{"formula": "La₂FeN₃", "sg": "Immm, no. 71", "xc": "r²SCAN shifted to the HSE06 gap", "calculated optical absorption onset relative to E_g [eV]": 0.35, "photon energy at which the direct absorption coefficient reaches 10 μm⁻¹ [eV]": 1.54, "linear absorption coefficient (direct transitions, 589 nm) [per μm]": 29, "ideal solar conversion efficiency of a 0.5 micron thick PV cell without phonon-assisted absorption [%]": 20.7}
{"formula": "SmTbEr₂N₄", "sg": "P2/m, no. 10", "xc": "r²SCAN shifted to the HSE06 gap", "remark": "4f levels left out", "calculated optical absorption onset relative to E_g [eV]": 0.29, "photon energy at which the direct absorption coefficient reaches 10 μm⁻¹ [eV]": 1.24, "linear absorption coefficient (direct transitions, 589 nm) [per μm]": 22, "ideal solar conversion efficiency of a 0.5 micron thick PV cell without phonon-assisted absorption [%]": 21.4}